formula, case, functional, remark, result
amorphous SiO2 with 4.1 OH per nm², "tricarbonyl(trimethylenemethane)ruthenium adsorbed on a full inhibitor layer of (dimethylamino)dimethyl(3,3,3-trifluoropropyl)silane (bound by SiMe2(C2H4CF3)(NMe2) + H* → SiC5H10F3* + C2H7N; 2.1 per nm²), less one molecule per cell,, 1.45 nm² cell, gas at 10 Pa", transition-state theory on optB88-vdW//r2SCAN+rVV10, not checked against measurements; one patch of a glass that a learned potential made; the slab has a lower form; with estimated vibrations, "common logarithm of the fraction of sites occupied by the intact molecule at equilibrium at 250 °C, disregarding reactions -5.5"
bare TiN(100), "H2 adsorbed on a full inhibitor layer of HCOOH (bound by HCOOH → CHO2* + ½ H2; 5.6 per nm²), 1.78 nm² cell, gas at 10 Pa", transition-state theory on r2SCAN+rVV10, this method missed its lab check on layers' densities and losses, "common logarithm of the fraction of sites occupied by the intact molecule at equilibrium at 250 °C, disregarding reactions -7.7"
"(0001) surface of wurtzite CoO bearing 5.7 bridging OH groups per square nanometre, representing cobalt native oxide", "bis(ethylcyclopentadienyl)ruthenium adsorbed on a full inhibitor layer of 3-hexyne (bound by hexyne + H* → C6H11*; 2.8 per nm²), 1.40 nm² cell, gas at 10 Pa", transition-state theory on optB88-vdW//r2SCAN+rVV10, not checked against measurements; this method nearly closes the oxide's gap; with estimated vibrations, "common logarithm of the fraction of sites occupied by the intact molecule at equilibrium at 250 °C, disregarding reactions -6.9"
pristine amorphous HfO₂, "MoO2Cl2 adsorbed on a full inhibitor layer of aniline (bound by aniline → C6H6N* + H*; 1.7 per nm²), less one molecule per cell,, 1.19 nm² cell, gas at 10 Pa", transition-state theory on HSE06-D3(BJ)//r2SCAN+rVV10, not checked against measurements; one patch of a glass that a learned potential made; the reference layer relaxed to a lower form; with estimated vibrations, "common logarithm of the fraction of sites occupied by the intact molecule at equilibrium at 400 °C, disregarding reactions 0.0"